First-principles data

- orthorhombic ScTaH2 [No. 47], ε_biax = -0.75% in the (001) plane: PET-OMat-S (machine-learned potential) cell volume per atom 11 A^3/atom
- CuAlOSe [R3m]: SevenNet-0 (machine-learned potential) (remark: doubtful: it relaxed to a cell whose proportions differ from the given one's by over 8%) cell volume per atom 15 A^3/atom
- cubic Sr3AsSb [No. 221], at 1 GPa: revTPSS electron effective mass 0.05 mₑ
- tetragonal BaPbSn2O6 [No. 123], at 10 GPa: DFT (PBEsol) cell volume per atom 13 A^3/atom
- Ta2WCN2 [Amm2], -3% uniaxial strain along [010]: DFT (PBE) cell volume per atom 11 A^3/atom
- PdTa2S3Se3, sheet: DFT (PBE) (remark: doubtful) E_vac − EF 5.3 eV
- tetragonal NbWO4 [No. 119], [100] axis strained uniaxially by +0.75%: DFT (PBE) average DOS within approximately ±0.2 eV of the Fermi level 0.225 states/eV per atom
- Rb2AgInCl6 double perovskite [No. 225], ε_biax = -0.5% in the (001) plane: DFT (PBEsol) (remark: doubtful) hole effective mass (harmonic mean over directions) 0.592 mₑ
- Ti2CGe MAX phase, [0001] axis strained uniaxially by +3%: DFT (PBEsol) strain energy 8.010 meV/atom, uniaxial tensile stress (negative in compression) 7.273 GPa
- rhombohedral CdHg4S5 [No. 160], ε_biax = -0.8% in the (0001) plane: DFT (PBEsol) cell volume per atom 25 A^3/atom
- Sn5C3 [P-43m]: DFT (PBE) cell volume per atom 21 A^3/atom
- orthorhombic KScZr2O6 [No. 38], at 4 GPa: DFT (PBEsol) calculated smallest direct gap 3.837 eV